Computed values

formula & symmetry & case & measured & functional & remark & result \\
\hline
zinc-blende AlP & F-43m & (110) facet, 3.9 Å slab & - & GGA-PBE & - & ionization potential 6.05 eV \\
Ge$_{4}$Si$_{3}$C & R3m & (11-20) facet, 3.7 Å slab & - & DFT-LDA & - & ionization potential 4.96 eV \\
PtZn2 & Fm-3m & neutral Pt vacancy, 24-atom cell & - & r2SCAN meta-GGA & - & mean outward shift of the defect site's first shell of neighbours -0.024 Å; largest shift of a host atom 0.024 Å \\
AgCs$_{5}$SeS$_{2}$ & Cm & - & - & GGA-PBE & - & mean electron mass 0.35 electron masses \\
tantalum niobium vanadium nitride (Ta$_{2}$Nb$_{3}$VN$_{6}$) & P3 & - & - & WC & - & density of states within about 0.4 eV of the Fermi level 0.223 states/eV per atom \\
Hg$_{5}$SeTe$_{4}$ & Cm & (010) facet, 4.6 Å slab & - & PBE+D3(BJ) & - & electron affinity 3.32 eV \\
SbGaSe$_{2}$Te & R3m & free-standing 2D crystal, 2L & - & optB88-vdW & - & density of states at the Fermi level 0.169 states/eV per atom \\
theta-Al$_{2}$O$_{3}$ & - & (001) facet, 10.9 Å slab & Al2O3 (phase not stated): mean surface energy 0.905 J/m² (polycrystal) & SevenNet-0 (machine-learned potential) & - & surface energy 1.32 J/m² \\
GeSi$_{2}$N$_{4}$ & Pm & neutral N-site vacancy (site 8 of 8), supercell of 28 atoms & - & DFT-LDA & doubtful & net spin moment of the cell 0.500 μB; largest spin moment on one atom 0.102 μB \\
NbTaAs$_{2}$P$_{2}$ & Cm & - & - & GGA-PBEsol & - & lattice constant a 9.095 Å; lattice constant b 3.304 Å; lattice constant c 13.39 Å; density 8.074 g/cm³; mean distance to the nearest neighbour 2.510 Å; β of the conventional cell 96.92 ° \\
Bi$_{4}$Ag$_{4}$Se$_{7}$S & R3m & - & - & GGA-PBEsol & - & lattice constant a 8.228 Å; lattice constant c 19.20 Å \\
intermetallic W$_{2}$Mo$_{3}$ & C2/m & (001) facet, 8.1 Å slab & - & GGA-PBE & - & work function 4.07 eV \\
AlGa$_{5}$SbP$_{5}$ & Cm & - & - & PET-MAD-S 1.6 (machine-learned potential) & - & shear modulus (Hill average) 43.97 GPa; Young's modulus (Hill average) 109.7 GPa; highest zone-centre vibration of the computed cell 442.9 cm⁻¹; energy of mixing from Ga5AlSb6 and Ga5AlP6 in the Cm structure 40.32 meV/atom \\
tungsten molybdenum silicide (WMoSi$_{4}$) & P2 & Ga-for-Si substitution (site 4 of 8), substituted fraction x = 1/24 & - & r2SCAN meta-GGA & - & substitution energy 0.05 eV \\
intermetallic FeCoNi & P3m1 & (11-20) facet, 3.7 Å slab & - & GGA-PBEsol & - & net moment 1.76 μB per atom \\
hafnium titanium silicide (HfTiSi$_{4}$) & F222 & (110) facet, 8.5 Å slab & - & GGA-PBE & - & density of states within about 0.2 eV of the Fermi level 0.611 states/eV per atom \\
ceria (CeO$_{2}$) & - & P-for-O substitution, substituted fraction x = 1/16 & - & r2SCAN+rVV10 & - & net spin moment of the cell 1 μB; largest spin moment on one atom 0.287 μB \\
B2 AlCo & Pm-3m & - & a = 2.85 Å (CsCl type), density 6.07 g/cm³ (pycnometric) & DFT-LDA & - & lattice constant a 2.794 Å; density 6.540 g/cm³; mean distance to the nearest neighbour 2.420 Å; shortest distance between two atoms 2.420 Å \\
indium aluminum sulfide (InAlS$_{3}$) & R-3 & (10-10) facet, 5.5 Å slab & - & GGA-PBE & - & mean distance to the nearest neighbour 2.273 Å; distance between the film's outermost nuclei 6.226 Å; shortest distance between two atoms 2.174 Å \\
Sc$_{3}$BiSe$_{2}$Te$_{4}$ & - & free-standing 2D crystal & - & GGA-PBEsol & doubtful & electron affinity 5.11 eV \\
iron nickel boride (FeNiB) & Ima2 & (010) facet, 10.0 Å slab & - & GGA-PBEsol & - & surface energy 3.20 J/m² \\
strontium copper oxide (Sr$_{2}$CuO$_{4}$) & I4/mmm & (001) facet, 18.1 Å slab & - & r2SCAN meta-GGA & - & work function 3.89 eV \\
Al2TeSe & R3m & neutral Se vacancy, 28-atom cell & - & HSE06@PBE & - & calculated widest gap near the Fermi level 1.139 eV; calculated gap between filled and empty levels 1.139 eV \\
Al8P4Sb3As & R3m & neutral Al-on-P antisite (site 2 of 2), 32-atom cell, from the pure elements & - & GGA-PBEsol & - & defect formation energy 3.37 eV \\